Simulation summary

According to r2SCAN+D3(BJ), the Se(Te) defect (3-fold site) in hexagonal Sb₂Te [P3̄m1, No. 164] (16.7% Se doping) (remark: doubtful) has a density of states within about 0.4 eV of the Fermi energy of 0.158 states/eV per atom.
At the HSE06 level, the Zr(Mn) defect in MnGaGe [P4/nmm, No. 129] (25% Zr doping) shows a density of states within about 0.4 eV of the Fermi energy of 0.283 states/eV per atom, a spin polarization ratio near the Fermi energy of 23.92 %, a net magnetic moment of the simulation cell (spin only) of 10.93 μB and a highest spin magnetic moment among all atomic sites of 4.210 μB.
At the HSEsol level, the Ca(Mg) defect in MgMnSn [P4/nmm, No. 129] (1/8 substitution) shows a density of states within about 0.4 eV of the Fermi energy of 0.281 states/eV per atom, a spin polarization ratio near the Fermi energy of -19.08 %, a net magnetic moment of the simulation cell (spin only) of 33.68 μB and a highest spin magnetic moment among all atomic sites of 4.362 μB.
According to HISS, the neutral Heᵢ defect in Sc₅Cu₂ [C2/c, No. 15] (28-atom host supercell) has a density of states within about 0.4 eV of the Fermi energy of 0.533 states/eV per atom.
According to HISS, the neutral Hᵢ defect in NbPt [P4/mmm, No. 123] (32-atom host supercell) has a density of states within about 0.4 eV of the Fermi energy of 0.377 states/eV per atom.
At the PBEsol level, the Hf(Th) defect in Th₂Fe₁₇H₃ [R3̄m, No. 166] (1/4 substitution) shows a density of states within about 0.4 eV of the Fermi energy of 1.228 states/eV per atom, a spin polarization ratio near the Fermi energy of 1.43 %, a net magnetic moment of the simulation cell (spin only) of 50.62 μB and a highest spin magnetic moment among all atomic sites of 2.247 μB.
At the r2SCAN+rVV10 level, the neutral V(Sc) defect (next to 1 Al, 7 Mg and 6 Sc) in Mg₅Sc₆Al [Cmmm, No. 65] (36-atom host supercell) shows a density of states within about 0.4 eV of the Fermi energy of 0.919 states/eV per atom.
According to WC, Co2Al5 [P63/mmc] has a density of states within about 0.4 eV of the Fermi energy of 0.281 states/eV per atom.
At the vdW-DF-cx level, Au₄Ag [I4/mmm, No. 139] shows a density of states within about 0.4 eV of the Fermi energy of 0.254 states/eV per atom.
According to HSE03, Au₃In₂Sn [P2₁/m, No. 11] has a density of states within about 0.4 eV of the Fermi energy of 0.282 states/eV per atom.
According to r2SCAN-L, the neutral V(Zr) defect in Hf₂ZrC₃ [C2/m, No. 12] (24-atom host supercell) has a density of states within about 0.4 eV of the Fermi energy of 0.336 states/eV per atom.
At the HSE06 level, the neutral V(Ir) defect (site 1 of 2) in Ir₃CuAl₄ [P4/mmm, No. 123] (32-atom host supercell) shows a density of states within about 0.4 eV of the Fermi energy of 0.185 states/eV per atom.